{"formula": "the reaction cyclo[C(CHCH3)CHCHCHCH]* + O* → cyclo[C(CHCH2)CHCHCHCH]* + OH* on Ru(10-11)", "xc": "harmonic transition-state theory on optB88-vdW//rev-vdW-DF2", "remark": "the same calculation in rev-vdW-DF2 missed its lab check on barriers", "base-10 logarithm of the per-site forward rate constant in s⁻¹ at 200 °C and unit coverages": 0.3, "base-10 logarithm of the per-site forward rate constant in s⁻¹ at 300 °C and unit coverages": 2.5, "base-10 logarithm of the per-site forward rate constant in s⁻¹ at 400 °C and unit coverages": 4.0, "log10 of the reverse rate coefficient in s⁻¹ per surface site at 300 °C, for unit coverages of the reacting species": 3.7}
{"formula": "hydrogen abstraction from HCOOH* by acac*, yielding HCOO* and Hacac*, on Rh(111)", "case": "Hacac: acetylacetone (enol), acac: acetylacetonate", "xc": "harmonic transition-state theory on optB88-vdW//rev-vdW-DF2", "remark": "the same calculation in rev-vdW-DF2 missed its lab check on barriers", "base-10 logarithm of the per-site forward rate constant in s⁻¹ at 200 °C and unit coverages": 12.5, "base-10 logarithm of the per-site forward rate constant in s⁻¹ at 300 °C and unit coverages": 12.5, "base-10 logarithm of the per-site forward rate constant in s⁻¹ at 400 °C and unit coverages": 12.4, "log10 of the reverse rate coefficient in s⁻¹ per surface site at 300 °C, for unit coverages of the reacting species": 9.3}
{"formula": "the reaction CH2CH(CH)O* → CH2CH(C)O* + H* on Mo(321)", "xc": "harmonic transition-state theory on RPBE//rev-vdW-DF2", "log10(k_1/s⁻¹), forward step, T = 200 °C": 13.0, "log10(k_1/s⁻¹), forward step, T = 300 °C": 13.1, "log10(k_1/s⁻¹), forward step, T = 400 °C": 13.1, "log10 of the reverse rate coefficient in s⁻¹ per surface site at 300 °C, for unit coverages of the reacting species": 3.4}
{"formula": "CCHCHO* + O* -> CCHCO* + OH* on Ir (111)", "xc": "harmonic transition-state theory on r²SCAN+rVV10//rev-vdW-DF2", "remark": "the same calculation in rev-vdW-DF2 missed its lab check on barriers", "base-10 logarithm of the per-site forward rate constant in s⁻¹ at 200 °C and unit coverages": -6.6, "base-10 logarithm of the per-site forward rate constant in s⁻¹ at 300 °C and unit coverages": -2.9, "base-10 logarithm of the per-site forward rate constant in s⁻¹ at 400 °C and unit coverages": -0.3, "log10 of the reverse rate coefficient in s⁻¹ per surface site at 300 °C, for unit coverages of the reacting species": -1.8}
{"formula": "SiH3SiH(ads) → SiH3(ads) + SiH(ads) on mixed-terminated (Co/Si) CoSi(100)", "xc": "harmonic transition-state theory on optB88-vdW//rev-vdW-DF2", "remark": "the same calculation in rev-vdW-DF2 missed its lab check on barriers", "log10(k_1/s⁻¹), forward step, T = 200 °C": 9.0, "log10(k_1/s⁻¹), forward step, T = 300 °C": 9.7, "log10(k_1/s⁻¹), forward step, T = 400 °C": 10.2, "log10 of the reverse rate coefficient in s⁻¹ per surface site at 300 °C, for unit coverages of the reacting species": 11.6}
{"formula": "the reaction CH3CH(CH)NC(CH3)N* + O* → CH3CH(C)NC(CH3)N* + OH* on Co(0001)", "xc": "harmonic transition-state theory on optB88-vdW//rev-vdW-DF2", "remark": "the same calculation in rev-vdW-DF2 missed its lab check on barriers", "base-10 logarithm of the per-site forward rate constant in s⁻¹ at 200 °C and unit coverages": -0.7, "base-10 logarithm of the per-site forward rate constant in s⁻¹ at 300 °C and unit coverages": 1.7, "base-10 logarithm of the per-site forward rate constant in s⁻¹ at 400 °C and unit coverages": 3.5, "log10 of the reverse rate coefficient in s⁻¹ per surface site at 300 °C, for unit coverages of the reacting species": 1.9}